{"compound": "InSn3", "space_group": "I4/mmm", "method": "rev-vdW-DF2", "theoretical Eg [eV]": 0.00}